* cubic NaCl(100) contacted by cubic RuAl(100): r²SCAN+rVV10 with HSE06 band edges (remark: this method failed a lab check: a barrier's change between two metals on one substrate) Schottky barrier height for electrons 1.71 eV, Schottky barrier height for holes 4.97 eV
* P42/mnm TaO2(100) on P63/mmc WSe2(0001): r²SCAN+rVV10 with HSE06 band edges (remark: this method failed a lab check: a barrier's change between two metals on one substrate) Schottky barrier height for electrons 0.494 eV, Schottky barrier height for holes 0.921 eV
* cubic CaO(100) contacted by cubic ZrN(100), lattice match 2: r²SCAN+rVV10 with HSE06 band edges (remark: this method failed a lab check: a barrier's change between two metals on one substrate) Schottky barrier height for electrons 1.20 eV, Schottky barrier height for holes 4.11 eV
* tetragonal Ba2PbO4(001) contacted by hexagonal Ru(10-10): r²SCAN+rVV10 with HSE06 band edges (remark: this method failed a lab check: a barrier's change between two metals on one substrate) Schottky barrier height for electrons -0.171 eV, Schottky barrier height for holes 2.58 eV
* Pm-3m BaNbO3(100) on Pnma SrHfO3(010): r²SCAN+rVV10 with HSE06 band edges (remark: this method failed a lab check: a barrier's change between two metals on one substrate) Schottky barrier height for electrons 1.16 eV, Schottky barrier height for holes 4.58 eV
* rhombohedral Al2O3(11-23) contacted by hexagonal WN(10-10), lattice match 4: r²SCAN+rVV10 with HSE06 band edges (remark: this method failed a lab check: a barrier's change between two metals on one substrate) Schottky barrier height for electrons 6.39 eV, Schottky barrier height for holes 1.80 eV
* ZnS(110) covered by RuO2: r²SCAN with HSE06 band edges (remark: this method failed a lab check: a barrier's change between two contacts on one III–V crystal; this method failed a lab check: a barrier's change between two nitrides or other such compounds on Si or Ge) Schottky barrier height for electrons 1.97 eV, Schottky barrier height for holes 1.39 eV
* cubic BaTe(100) contacted by fcc Au(111): r²SCAN+rVV10 with HSE06 band edges (remark: this method failed a lab check: a barrier's change between two metals on one substrate) Schottky barrier height for electrons 0.816 eV, Schottky barrier height for holes 1.23 eV